According to r2SCAN ΔSCF on r2SCAN+rVV10 geometries, a surface Ru atom (bonded to 9 Ru, and to 2 C of the adsorbate; level with the adsorbate-free surface's top heavy atom; one of 2 alike) beside intact adsorbed MgCp2 on adsorbate-free Ru (0001) facet (adsorbed at a surface density of 0.99 × 10¹⁴ per cm²) (remark: its lab check passed, but had no case like this; partly dissociated, with a bond stretched by over 18%) has a core-level Ru 3d5/2 binding energy (from the Fermi level, calibrated to one measured line) of 279.72 eV, a core-level Ru 3d5/2 binding-energy shift (relative to the substrate's own line) of -0.27 eV, an initial-state part of the Ru 3d5/2 shift (relative to the substrate's own line) of -0.22 eV and a final-state (screening) part of the Ru 3d5/2 shift (relative to the substrate's own line) of -0.05 eV.

According to RPBE ΔSCF on r2SCAN+rVV10 geometries, a Ru atom (bonded to 10 C) of gaseous (benzene)(1,3-cyclohexadiene)ruthenium (Ru(C6H6)(chd)) (free molecule) (remark: its lab check passed, but lacked some of these elements; its calibration, in a metal, may not carry over; less sure for a transition metal in a compound) has a core-level Ru 3d5/2 binding energy (from the vacuum level, calibrated to one measured line) of 285.29 eV.